- Ga2AlAs3 [P3m1]: PBE calculated minimum direct band gap 0.525 eV
- MoV5N6 [#187]: PBE (remark: doubtful: it includes the strain energy of another functional's geometry) formation enthalpy -1.09 eV/atom
- B5NP4 [#8], -2% [010] uniaxial strain: PBEsol lattice parameter along the a axis 10.21 Å, unit-cell edge length b 3.024 Å, c 7.558 Å, density ρ 3.134 g/cc, average nearest-neighbor distance 1.801 Å, shortest P–X distance (X in the first shell) 1.899 Å
- VMoC [P3m1], +1% biaxial strain in the (11-20) plane, other dimensions held: rev-vdW-DF2 mean density of states in a window of roughly ±0.2 eV centred on E_F 0.512 states/eV per atom, mean carrier speed at the Fermi energy 4.457 10⁵ m/s, E_strained − E_unstrained 4.448 meV atom⁻¹, ⟨σ_∥⟩ (tension positive) 5.885 GPa
- AlN, biaxial ε_∥ = -0.75%, (0001) plane: PBEsol total (electronic + ionic) dielectric constant 8.5; vs experiment: unstrained AlN (hexagonal, P63mc): static permittivity = 8.5
- wurtzite SiGe [P63mc], +1.2% uniaxial strain along [11-20]: Tersoff (force field) atomic volume 21.4 Å3/atom
- GaB2N2P [Cm]: GW (G₀W₀@PBE) calculated minimum direct band gap 2.598 eV
- Ga3InN4 [#8], biaxial ε_∥ = +1.5%, (100) plane: PBE atomic volume 13.2 Å3/atom
- In3Se2S [Cm]: LDA atomic volume 27.2 Å3/atom
- CsPbIBr2 [P4/mmm]: PBE atomic volume 46.2 Å3/atom
- Fe3SO6 [R3]: PBEsol net spin moment 0.40 μ_B/atom
- Na3RbF4 [Pm-3m]: PBE+D3 calculated electronic band gap 4.89 eV
- VTi2CN2 [#12], Immm-type ordering: LDA (VWN) mean density of states in a window of roughly ±0.4 eV centred on E_F 0.453 states/eV per atom
- Mo2WTiSe6Te2 [#8], biaxial ε_∥ = +0.5%, (100) plane: PBE+D3(BJ) longest W bond length in the first coordination shell 2.737 Å, perpendicular strain ε_⊥ along the (100) normal -0.231 %
- Ti3InN [Pm-3m]: r2SCAN atomic volume 14.7 Å3/atom
- Nb3Ba2KO9 [#164]: WC calculated electronic band gap 0.00 eV
- Ga2InScO6 [#146]: PBEsol formation enthalpy -2.27 eV/atom
- Mo2S3Se [#156]: PBE+D3(BJ) lattice parameter along the a axis 3.179 Å, c 12.23 Å, density ρ 5.693 g/cc, average nearest-neighbor distance 2.421 Å, shortest Mo–X distance (X in the first shell) 2.396 Å, longest Mo bond length in the first coordination shell 2.518 Å
- SnGe [#194]: PET-MAD-S 1.6 (machine-learned potential) Debye temperature from elastic constants 132.4 K
- Al7Cu [#12], biaxial ε_∥ = -1.2%, (001) plane: r2SCAN lattice parameter along the a axis 9.535 Å, unit-cell edge length b 5.520 Å, c 4.836 Å, density ρ 3.487 g/cc, average nearest-neighbor distance 2.738 Å, shortest Al–X distance (X in the first shell) 2.730 Å
- Ti2TaHfO8 [#47]: r2SCAN (remark: doubtful: the cells may be in different spin or electronic states, so their differences needn't come from the stated change) mean density of states in a window of roughly ±0.4 eV centred on E_F 0.357 states/eV per atom
- 4H-SiC, biaxial ε_∥ = -1%, (0001) plane: Tersoff (force field) E_strained − E_unstrained 3.920 meV atom⁻¹, ⟨σ_∥⟩ (tension positive) -6.347 GPa
- AlGa2P3 [#44]: PBE atomic volume 21.2 Å3/atom
- WMoS6 [#99]: PBE density ρ 2.975 g/cc, average nearest-neighbor distance 2.222 Å, lattice parameter along the a axis 6.355 Å, mean first-shell distance ⟨R⟩ for the S site 2.286 Å